First-principles data

We ran r2SCAN shifted to the HSE06 gap on La2NBr2F in Ibam and found that its optical absorption edge at 1 μm⁻¹ (direct transitions only) is 4.60 eV, its computed onset–gap separation (E$_{onset}$ − E$_{gap}$) is 0.84 eV, its optical absorption edge at 10 μm⁻¹ (direct transitions only) is 4.86 eV, its direct absorption coefficient at 589 nm is 0.00 per μm and its ideal PCE at 0.5 μm absorber thickness (direct transitions only) is 0.0 %.

We ran r2SCAN+U shifted to the HSE06 gap on Na3ScCr2O6 in C2/m and found that its optical absorption edge at 1 μm⁻¹ (direct transitions only) is 5.25 eV, its computed onset–gap separation (E$_{onset}$ − E$_{gap}$) is 0.12 eV, its optical absorption edge at 10 μm⁻¹ (direct transitions only) is 5.35 eV, its direct absorption coefficient at 589 nm is 0.00 per μm and its ideal PCE at 0.5 μm absorber thickness (direct transitions only) is 0.0 %.

We ran r2SCAN+U shifted to the HSE06 gap on triclinic TlSnVF₆ in P1 and found that its optical absorption edge at 1 μm⁻¹ (direct transitions only) is 3.61 eV, its computed onset–gap separation (E$_{onset}$ − E$_{gap}$) is 0.14 eV, its optical absorption edge at 10 μm⁻¹ (direct transitions only) is 6.66 eV, its direct absorption coefficient at 589 nm is 0.00 per μm and its ideal PCE at 0.5 μm absorber thickness (direct transitions only) is 0.3 %.

We ran r2SCAN shifted to the HSE06 gap on Mg$_{7}$H$_{4}$As$_{6}$O$_{24}$ in P$\bar{1}$, no. 2 and found that its optical absorption edge at 1 μm⁻¹ (direct transitions only) is 6.05 eV, its computed onset–gap separation (E$_{onset}$ − E$_{gap}$) is 0.43 eV, its optical absorption edge at 10 μm⁻¹ (direct transitions only) is 6.80 eV, its direct absorption coefficient at 589 nm is 0.00 per μm and its ideal PCE at 0.5 μm absorber thickness (direct transitions only) is 0.0 %.

We ran r2SCAN shifted to the HSE06 gap on Cd$_{3}$CeCs$_{2}$F$_{12}$ in R$\bar{3}$m, no. 166 and found that its optical absorption edge at 1 μm⁻¹ (direct transitions only) is 4.14 eV, its computed onset–gap separation (E$_{onset}$ − E$_{gap}$) is 1.17 eV, its optical absorption edge at 10 μm⁻¹ (direct transitions only) is 5.34 eV, its direct absorption coefficient at 589 nm is 0.00 per μm and its ideal PCE at 0.5 μm absorber thickness (direct transitions only) is 0.2 %.

When TiLaRbO$_{4}$ in P4/nmm, no. 129 is calculated with r2SCAN shifted to the HSE06 gap, the optical absorption edge at 1 μm⁻¹ (direct transitions only) is 4.26 eV, the computed onset–gap separation (E$_{onset}$ − E$_{gap}$) is 0.20 eV, the optical absorption edge at 10 μm⁻¹ (direct transitions only) is 5.33 eV, the direct absorption coefficient at 589 nm is 0.00 per μm and the ideal PCE at 0.5 μm absorber thickness (direct transitions only) is 0.0 %.

When barium chloride iodide (BaICl) in Pnma, no. 62 is calculated with r2SCAN+rVV10 shifted to the HSE06 gap, the optical absorption edge at 1 μm⁻¹ (direct transitions only) is 5.28 eV, the computed onset–gap separation (E$_{onset}$ − E$_{gap}$) is 0.64 eV, the optical absorption edge at 10 μm⁻¹ (direct transitions only) is 5.86 eV, the direct absorption coefficient at 589 nm is 0.00 per μm and the ideal PCE at 0.5 μm absorber thickness (direct transitions only) is 0.0 %.

When C$_{25}$H$_{27}$N$_{3}$O$_{4}$ in P1, no. 1 is calculated with r2SCAN+rVV10 shifted to the HSE06 gap, the optical absorption edge at 1 μm⁻¹ (direct transitions only) is 3.29 eV, the computed onset–gap separation (E$_{onset}$ − E$_{gap}$) is 0.15 eV, the optical absorption edge at 10 μm⁻¹ (direct transitions only) is 4.45 eV, the direct absorption coefficient at 589 nm is 0.00 per μm and the ideal PCE at 0.5 μm absorber thickness (direct transitions only) is 2.5 %.

We ran r2SCAN+rVV10 shifted to the HSE06 gap on C$_{12}$H$_{20}$Cl$_{2}$PdS$_{2}$ in P$\bar{1}$, no. 2 and found that its optical absorption edge at 1 μm⁻¹ (direct transitions only) is 3.84 eV, its computed onset–gap separation (E$_{onset}$ − E$_{gap}$) is 0.45 eV, its optical absorption edge at 10 μm⁻¹ (direct transitions only) is 4.34 eV, its direct absorption coefficient at 589 nm is 0.00 per μm and its ideal PCE at 0.5 μm absorber thickness (direct transitions only) is 0.3 %.

We ran r2SCAN shifted to the HSE06 gap on GaPb$_{2}$CsF$_{8}$ in P$\bar{1}$, no. 2 and found that its optical absorption edge at 1 μm⁻¹ (direct transitions only) is 5.97 eV, its computed onset–gap separation (E$_{onset}$ − E$_{gap}$) is 0.26 eV, its optical absorption edge at 10 μm⁻¹ (direct transitions only) is 6.44 eV, its direct absorption coefficient at 589 nm is 0.00 per μm and its ideal PCE at 0.5 μm absorber thickness (direct transitions only) is 0.0 %.

When KPbDyBr6 in P-31c is calculated with r2SCAN+rVV10 shifted to the HSE06 gap (remark: 4f levels left out), the optical absorption edge at 1 μm⁻¹ (direct transitions only) is 5.12 eV, the computed onset–gap separation (E$_{onset}$ − E$_{gap}$) is 0.12 eV, the optical absorption edge at 10 μm⁻¹ (direct transitions only) is 5.14 eV, the direct absorption coefficient at 589 nm is 0.00 per μm and the ideal PCE at 0.5 μm absorber thickness (direct transitions only) is 0.0 %.

When Zr$_{3}$Ba$_{8}$Sb$_{4}$O$_{24}$ in I4/mmm, no. 139 is calculated with r2SCAN shifted to the HSE06 gap, the optical absorption edge at 1 μm⁻¹ (direct transitions only) is 5.93 eV, the computed onset–gap separation (E$_{onset}$ − E$_{gap}$) is 0.83 eV, the optical absorption edge at 10 μm⁻¹ (direct transitions only) is 6.26 eV, the direct absorption coefficient at 589 nm is 0.00 per μm and the ideal PCE at 0.5 μm absorber thickness (direct transitions only) is 0.0 %.

When cesium dititanate (Cs$_{2}$Ti$_{2}$O$_{5}$) in C2/m, no. 12 is calculated with r2SCAN shifted to the HSE06 gap, the optical absorption edge at 1 μm⁻¹ (direct transitions only) is 5.18 eV, the computed onset–gap separation (E$_{onset}$ − E$_{gap}$) is 0.01 eV, the optical absorption edge at 10 μm⁻¹ (direct transitions only) is 5.52 eV, the direct absorption coefficient at 589 nm is 0.00 per μm and the ideal PCE at 0.5 μm absorber thickness (direct transitions only) is 0.0 %.

When Al$_{2}$SrBr$_{8}$ in P2/c, no. 13 is calculated with r2SCAN+rVV10 shifted to the HSE06 gap, the optical absorption edge at 1 μm⁻¹ (direct transitions only) is 5.43 eV, the computed onset–gap separation (E$_{onset}$ − E$_{gap}$) is 0.18 eV, the optical absorption edge at 10 μm⁻¹ (direct transitions only) is 6.42 eV, the direct absorption coefficient at 589 nm is 0.00 per μm and the ideal PCE at 0.5 μm absorber thickness (direct transitions only) is 0.0 %.

We ran r2SCAN shifted to the HSE06 gap on Rb3MnH8 in P63mc and found that its optical absorption edge at 1 μm⁻¹ (direct transitions only) is 3.86 eV, its computed onset–gap separation (E$_{onset}$ − E$_{gap}$) is 0.37 eV, its optical absorption edge at 10 μm⁻¹ (direct transitions only) is 4.93 eV, its direct absorption coefficient at 589 nm is 0.00 per μm and its ideal PCE at 0.5 μm absorber thickness (direct transitions only) is 0.3 %.

When CuNbO3F in P-1 is calculated with r2SCAN shifted to the HSE06 gap, the optical absorption edge at 1 μm⁻¹ (direct transitions only) is 4.20 eV, the computed onset–gap separation (E$_{onset}$ − E$_{gap}$) is 0.18 eV, the optical absorption edge at 10 μm⁻¹ (direct transitions only) is 4.30 eV, the direct absorption coefficient at 589 nm is 0.00 per μm and the ideal PCE at 0.5 μm absorber thickness (direct transitions only) is 0.0 %.

We ran r2SCAN shifted to the HSE06 gap on FrV2SbO8 in P-3 and found that its optical absorption edge at 1 μm⁻¹ (direct transitions only) is 4.58 eV, its computed onset–gap separation (E$_{onset}$ − E$_{gap}$) is 0.13 eV, its optical absorption edge at 10 μm⁻¹ (direct transitions only) is 5.17 eV, its direct absorption coefficient at 589 nm is 0.00 per μm and its ideal PCE at 0.5 μm absorber thickness (direct transitions only) is 0.0 %.

We ran r2SCAN+U+rVV10 shifted to the HSE06 gap on CoLiRbCl$_{4}$ in P2$_{1}$/m, no. 11 and found that its optical absorption edge at 1 μm⁻¹ (direct transitions only) is 4.66 eV, its computed onset–gap separation (E$_{onset}$ − E$_{gap}$) is 0.16 eV, its optical absorption edge at 10 μm⁻¹ (direct transitions only) is 5.71 eV, its direct absorption coefficient at 589 nm is 0.00 per μm and its ideal PCE at 0.5 μm absorber thickness (direct transitions only) is 0.0 %.

When Ca$_{2}$K$_{3}$H$_{7}$ in I4/mmm, no. 139 is calculated with r2SCAN shifted to the HSE06 gap, the optical absorption edge at 1 μm⁻¹ (direct transitions only) is 4.48 eV, the computed onset–gap separation (E$_{onset}$ − E$_{gap}$) is 0.10 eV, the optical absorption edge at 10 μm⁻¹ (direct transitions only) is 4.74 eV, the direct absorption coefficient at 589 nm is 0.00 per μm and the ideal PCE at 0.5 μm absorber thickness (direct transitions only) is 0.0 %.

We ran r2SCAN shifted to the HSE06 gap on ZrAg$_{2}$CaF$_{8}$ in I$\bar{4}$, no. 82 and found that its optical absorption edge at 1 μm⁻¹ (direct transitions only) is 5.22 eV, its computed onset–gap separation (E$_{onset}$ − E$_{gap}$) is 0.85 eV, its optical absorption edge at 10 μm⁻¹ (direct transitions only) is 6.75 eV, its direct absorption coefficient at 589 nm is 0.00 per μm and its ideal PCE at 0.5 μm absorber thickness (direct transitions only) is 0.0 %.

We ran r2SCAN+rVV10 shifted to the HSE06 gap on C12H21ClN2O in P-1 and found that its optical absorption edge at 1 μm⁻¹ (direct transitions only) is 5.08 eV, its computed onset–gap separation (E$_{onset}$ − E$_{gap}$) is 0.03 eV, its optical absorption edge at 10 μm⁻¹ (direct transitions only) is 5.10 eV, its direct absorption coefficient at 589 nm is 0.00 per μm and its ideal PCE at 0.5 μm absorber thickness (direct transitions only) is 0.0 %.

When C$_{16}$H$_{20}$F$_{12}$O$_{4}$ in P$\bar{1}$, no. 2 is calculated with r2SCAN+rVV10 shifted to the HSE06 gap, the optical absorption edge at 1 μm⁻¹ (direct transitions only) is 8.29 eV, the computed onset–gap separation (E$_{onset}$ − E$_{gap}$) is 0.21 eV, the optical absorption edge at 10 μm⁻¹ (direct transitions only) is 8.63 eV, the direct absorption coefficient at 589 nm is 0.00 per μm and the ideal PCE at 0.5 μm absorber thickness (direct transitions only) is 0.0 %.

We ran r2SCAN+rVV10 shifted to the HSE06 gap on C$_{10}$H$_{8}$CuN$_{2}$O$_{6}$PV in P$\bar{1}$, no. 2 and found that its optical absorption edge at 1 μm⁻¹ (direct transitions only) is 3.74 eV, its computed onset–gap separation (E$_{onset}$ − E$_{gap}$) is 0.00 eV, its optical absorption edge at 10 μm⁻¹ (direct transitions only) is 4.62 eV, its direct absorption coefficient at 589 nm is 0.00 per μm and its ideal PCE at 0.5 μm absorber thickness (direct transitions only) is 0.2 %.

When Li4OsH6 in R-3c is calculated with r2SCAN shifted to the HSE06 gap with spin–orbit coupling, the optical absorption edge at 1 μm⁻¹ (direct transitions only) is 4.10 eV, the computed onset–gap separation (E$_{onset}$ − E$_{gap}$) is 0.37 eV, the optical absorption edge at 10 μm⁻¹ (direct transitions only) is 4.70 eV, the direct absorption coefficient at 589 nm is 0.00 per μm and the ideal PCE at 0.5 μm absorber thickness (direct transitions only) is 0.1 %.

When VKCl$_{4}$ in I$\bar{4}$, no. 82 is calculated with r2SCAN+U+rVV10 shifted to the HSE06 gap, the optical absorption edge at 1 μm⁻¹ (direct transitions only) is 3.54 eV, the computed onset–gap separation (E$_{onset}$ − E$_{gap}$) is 0.12 eV, the optical absorption edge at 10 μm⁻¹ (direct transitions only) is 3.66 eV, the direct absorption coefficient at 589 nm is 0.00 per μm and the ideal PCE at 0.5 μm absorber thickness (direct transitions only) is 1.0 %.

We ran r2SCAN shifted to the HSE06 gap on MnCuRbS$_{2}$ in I$\bar{4}$m2, no. 119 and found that its optical absorption edge at 1 μm⁻¹ (direct transitions only) is 3.13 eV, its computed onset–gap separation (E$_{onset}$ − E$_{gap}$) is 0.12 eV, its optical absorption edge at 10 μm⁻¹ (direct transitions only) is 3.46 eV, its direct absorption coefficient at 589 nm is 0.00 per μm and its ideal PCE at 0.5 μm absorber thickness (direct transitions only) is 3.1 %.

When NiMg$_{2}$Br$_{6}$ in C2/m, no. 12 is calculated with r2SCAN+U+rVV10 shifted to the HSE06 gap, the optical absorption edge at 1 μm⁻¹ (direct transitions only) is 3.87 eV, the computed onset–gap separation (E$_{onset}$ − E$_{gap}$) is 0.20 eV, the optical absorption edge at 10 μm⁻¹ (direct transitions only) is 4.19 eV, the direct absorption coefficient at 589 nm is 0.00 per μm and the ideal PCE at 0.5 μm absorber thickness (direct transitions only) is 0.2 %.

When Fr$_{3}$B$_{12}$H$_{12}$Cl in R$\bar{3}$m, no. 166 is calculated with r2SCAN shifted to the HSE06 gap, the optical absorption edge at 1 μm⁻¹ (direct transitions only) is 6.09 eV, the computed onset–gap separation (E$_{onset}$ − E$_{gap}$) is 0.09 eV, the optical absorption edge at 10 μm⁻¹ (direct transitions only) is 7.26 eV, the direct absorption coefficient at 589 nm is 0.00 per μm and the ideal PCE at 0.5 μm absorber thickness (direct transitions only) is 0.0 %.

When Hf2ON2 in P1 is calculated with r2SCAN shifted to the HSE06 gap, the optical absorption edge at 1 μm⁻¹ (direct transitions only) is 3.77 eV, the computed onset–gap separation (E$_{onset}$ − E$_{gap}$) is 0.59 eV, the optical absorption edge at 10 μm⁻¹ (direct transitions only) is 4.28 eV, the direct absorption coefficient at 589 nm is 0.00 per μm and the ideal PCE at 0.5 μm absorber thickness (direct transitions only) is 0.7 %.

We ran r2SCAN+rVV10 shifted to the HSE06 gap on PaCs$_{3}$Cl$_{7}$ in Cm, no. 8 and found that its optical absorption edge at 1 μm⁻¹ (direct transitions only) is 4.91 eV, its computed onset–gap separation (E$_{onset}$ − E$_{gap}$) is 1.62 eV, its optical absorption edge at 10 μm⁻¹ (direct transitions only) is 6.02 eV, its direct absorption coefficient at 589 nm is 0.00 per μm and its ideal PCE at 0.5 μm absorber thickness (direct transitions only) is 0.2 %.

We ran r2SCAN shifted to the HSE06 gap with spin–orbit coupling on Fr$_{4}$IBr$_{3}$ in Cmmm, no. 65 and found that its optical absorption edge at 1 μm⁻¹ (direct transitions only) is 4.54 eV, its computed onset–gap separation (E$_{onset}$ − E$_{gap}$) is 0.18 eV, its optical absorption edge at 10 μm⁻¹ (direct transitions only) is 5.51 eV, its direct absorption coefficient at 589 nm is 0.00 per μm and its ideal PCE at 0.5 μm absorber thickness (direct transitions only) is 0.0 %.

We ran r2SCAN+U+rVV10 shifted to the HSE06 gap on V$_{6}$O$_{5}$F$_{19}$ in P1, no. 1 and found that its optical absorption edge at 1 μm⁻¹ (direct transitions only) is 4.03 eV, its computed onset–gap separation (E$_{onset}$ − E$_{gap}$) is 0.47 eV, its optical absorption edge at 10 μm⁻¹ (direct transitions only) is 4.09 eV, its direct absorption coefficient at 589 nm is 0.00 per μm and its ideal PCE at 0.5 μm absorber thickness (direct transitions only) is 0.1 %.